Compound; Symmetry; Method; Lightness in the CIE L*a*b* color space; CIELAB a*; b* (CIELAB color); Chroma in the CIE L*a*b* colour space
Mg₂Ag₃Zn; Cmmm, No. 65; DFT-r2SCAN; 81; 3; -12; 13
ZrNb₂B₄; Immm, No. 71; DFT-r2SCAN; 77; 2; 4; 4
Ag₅ZnGa₂; Immm, No. 71; DFT-r2SCAN; 90; -1; 2; 2
SnGeS2; Pmm2; DFT-r2SCAN; 76; -2; -3; 3
Th₃In₅; Cmcm, No. 63; DFT-r2SCAN; 81; -2; 1; 2
BaNiCuSb₂; I-4m2, No. 119; DFT-r2SCAN; 70; 4; 5; 6
Nb4Rh; R-3m; DFT-r2SCAN; 86; -1; 5; 5
BaPdPtBi₂; P2₁/m, No. 11; r²SCAN+rVV10; 71; 6; 5; 8